formula & symmetry & case & theory & remark & transition level above valence band (+3/+2) [eV] & transition level below conduction band (+3/+2) [eV] & transition level above valence band (+2/+1) [eV] & transition level below conduction band (+2/+1) [eV] & transition level above valence band (+1/0) [eV] & transition level below conduction band (+1/0) [eV] \\
\hline
actinium(III) chloride (AcCl$_{3}$) & P6$_{3}$/m & selenium substitutional on chlorine & HSE06 & further charges may be stable & 1.15 & 5.22 & 1.36 & 5.01 & 2.05 & 4.32 \\